Calculated properties

According to r2SCAN, Nb4Fe4Si7 in I4/mmm, no. 139 has a N_4d(EF) of Nb in states/(eV·Nb atom) of 0.89, a N_3d(EF) of Fe in states/(eV·Fe atom) of 0.66 and a N_3p(EF) of Si in states/(eV·Si atom) of 0.11. According to r2SCAN, La3Co in Pnma, no. 62 has a g(EF) of 0.94 per eV per atom.